Calculated properties

Within HSE06+D3(BJ), C11H20P2O3 (P1) is found to have a calculated bandgap of 4.48 eV.
Within DFT-r2SCAN, tetragonal RhMnZr2 (P4/mmm, No. 123) (P4/mmm ordering, 67% unlike pairs) is found to have a lattice parameter along the a axis of 3.212 Å, a lattice parameter c of 6.542 Å, a D_calc of 8.374 g/cm^3 and an avg. NN distance rNN of 2.799 Å.
hexagonal CsCdCO3H (P-6m2, No. 187) was studied in DFT-r2SCAN, where its average volume per atom equals 15.9 Å³/atom.
monoclinic HgAu2SiSSe3 (Cm, No. 8) was studied in r2SCAN-L, where its harmonic mean of the directional hole effective masses equals 0.520 m₀.
Within DFT-PBEsol, rhombohedral ZnCd6S2Se5 (R3m, No. 160) ((0001) plane strained biaxially by -2.4%) is found to have an average volume per atom of 25.7 Å³/atom.
trigonal ordered PtS0.2Se0.8Te (P3m1, No. 156) was studied in DFT-HSE06, where its calculated bandgap equals 0.00 eV.
trigonal ZnSnSe2 (P3m1, No. 156) was studied in r2SCAN+D3(BJ), where its softest optical mode frequency at q = 0 (negative if unstable) equals 19.12 cm-1.
monoclinic Ga4Y3GdO12 (Pm, No. 6) was studied in SevenNet-0 (machine-learned potential), where its formation enthalpy equals -2.73 eV atom⁻¹.